Ni6SiSb (space group P4/mmm), Bi incorporated on the Sb sublattice, substituted fraction x = 1/4; r²SCAN+SOC (remark: doubtful: it includes the strain energy of another functional's geometry); substitution energy: 1.56 eV
Rh2Au3Zn4(0001) surface (space group P-3m1), 8.2 Å thick film; r²SCAN+SOC (remark: doubtful: it includes the strain energy of another functional's geometry); surface energy: 1.18 J/m2
VW3CN3 (space group P3m1); HSE06 (remark: doubtful: it includes the strain energy of another functional's geometry); formation energy: -0.34 eV/atom
VSn2Se6 (space group R-3); HSE06+D3(BJ) (remark: not the ground state; doubtful); density of states within about 0.2 eV of the Fermi level: 0.312 states/eV per atom
RhPd2Cu9 (space group P4/mmm), Zn incorporated on the Pd sublattice, substituted fraction x = 1/8; PBEsol; substitution energy: -0.18 eV
Mn4SnO8 (space group C2/m), neutral O vacancy (site 1 of 3), 26-atom cell; PBEsol+DMFT (remark: not the ground state); largest lasting moment of a d shell in the paramagnet: 4.055 μB; largest instantaneous moment of a d shell: 4.146 μB
NiTaO4 (space group I41md), (110) surface, 11.6 Å film; PBEsol; electron affinity: 6.85 eV
FeIr6Pt (space group P4/mmm), neutral Ir vacancy (next to 2 Fe, 8 Ir and 2 Pt), 32-atom supercell; PBEsol; density of states within about 0.4 eV of the Fermi level: 1.156 states/eV per atom; spin polarisation near the Fermi level: 11.83 %; largest spin moment on one atom: 2.192 μB
Co3Zn(10-10) surface (space group R-3m), 5.1 Å thick film; r2SCAN; surface energy: 2.11 J/m2
La4Te2SeS (space group P2/m); HSE06; density of states within about 0.4 eV of the Fermi level: 0.366 states/eV per atom; shear modulus (Hill average): 33.18 GPa; Young's modulus (Hill average): 85.40 GPa; Poisson's ratio (Hill average): 0.287; longitudinal speed of sound in a polycrystal: 4.179 km/s; transverse speed of sound in a polycrystal: 2.284 km/s
Zn3Mo2O9 (space group P21/m), Bi substituting for Mo (site 2 of 2), 1 in 4; HSE06; computed widest gap near the Fermi level: 1.968 eV; computed gap between filled and empty levels: 0.662 eV; net spin moment of the cell: 1 μB; largest spin moment on one atom: 0.316 μB
Na3Ba3PBi2 (space group P31m), neutral F interstitial, 27-atom cell; TASK; computed widest gap near the Fermi level: 1.892 eV; computed gap between filled and empty levels: 0.000 eV
HgSnS(0 1 0) surface (space group P2_1/m), 11.9 Å thick film; rMS-RPBEl (remark: doubtful: it includes the strain energy of another functional's geometry); surface energy: 0.19 J/m2
YbCr2Si2 (space group I4/mmm); PBEsol (remark: doubtful); density of states within about 0.2 eV of the Fermi level: 1.277 states/eV per atom
Mo2P3 (space group P-6m2), As incorporated on the P sublattice (6-fold site), substituted fraction x = 1/21; r²SCAN+D3(BJ); substitution energy: 0.97 eV
Hf4S7Te (space group Pm); HSE06+D3(BJ); computed widest gap near the Fermi level: 0.237 eV; computed gap between filled and empty levels: 0.237 eV
BaLaAu2Zn2 (space group P-3m1), Al incorporated on the Zn sublattice, substituted fraction x = 1/8; optPBE-vdW (remark: doubtful: it includes the strain energy of another functional's geometry); substitution energy: -0.04 eV
Hf2Zr2S7Se (space group P3m1), neutral S vacancy (site 6 of 7), 48-atom cell; HSE06+D3(BJ) (remark: doubtful: the moment doesn't fit the electron count, so bands are partly filled on this k-mesh); computed widest gap near the Fermi level: 0.579 eV; computed gap between filled and empty levels: 0.000 eV; net spin moment of the cell: 1.5 μB; largest spin moment on one atom: 0.190 μB
Ni2Zn2Ge, (10-10)-oriented film, approximately 14 Å thick, indexed in the unit cell of the ordered structure; r2SCAN; work function: 4.42 eV
CrPt6In (space group P4/mmm), Cu substituting for Cr, 1 in 4; r2SCAN; density of states within about 0.4 eV of the Fermi level: 0.865 states/eV per atom; spin polarisation near the Fermi level: 25.76 %; largest spin moment on one atom: 3.094 μB
scheelite-type lithium scandium tetrafluoride(0 0 1) surface, 7.5 Å thick film; PET-MAD-S 1.6+D3(BJ) (machine-learned potential); surface energy: 0.71 J/m2
UNI (space group P4/nmm), freestanding sheet, 2-layer; BEEF-vdW; largest spin moment on one atom: 2.004 μB
ScSiSe3, Tl incorporated on the Si sublattice in a sheet, substituted fraction x = 1/8; r2SCAN; electron affinity: 5.35 eV
Ca2Cu3Ga(10-10) surface (space group P6_3/mmc), 13.8 Å thick film; r2SCAN; work function: 2.41 eV